DFT results

crystal; theory; remark; diffusion barrier for hopping along the lower step edge [eV]
a single Ir adatom at a close-packed step of Al(100); r2SCAN+rVV10; "this method missed its lab check on barriers; the adatom is metastable, as it's lower once it enters or rearranges the surface; it may sink or react before it hops"; 0.921
single Ti adatom at an A step (with a square microfacet) of Zr(0001); RPBE; "the same calculation in r2SCAN+rVV10 missed its lab check on barriers; the program warned about an electronic state; functionals disagree on its spin; the slab's magnetism may be an artefact"; 0.385